DFT results

1. monoclinic Al1 As8 Ga4 In1 Sc2 in Pm: SCAN (remark: doubtful: it includes the strain energy of another functional's geometry) ΔEf -0.49 eV atom⁻¹
2. cubic Hf1 Sb1 in P2_13, Ti on the Hf site, 1 out of 16: HSE06 (remark: doubtful: it includes the strain energy of another functional's geometry) energy of substitution 0.34 eV
3. cubic C1 Sc6 Si2 in Fm-3m, W on the Sc site, 1 out of 24: r2SCAN+SOC D(E) averaged from about 0.4 eV below to about 0.4 eV above EF 0.832 states/eV per atom
4. cubic Cu1 Mn4 S8(001) in F-43m, 4.6 Å slab: WC (remark: not the ground state; doubtful: it includes the strain energy of another functional's geometry) surface energy per unit area 0.52 J m-2